First-principles data

formula, space group, theory, remark, highest phonon wavenumber at q = 0 (without LO–TO splitting) [cm^-1]
ordered NbW0.5Mo0.5, "Fm-3m, #225", optB86b-vdW, without LO-TO splitting, 247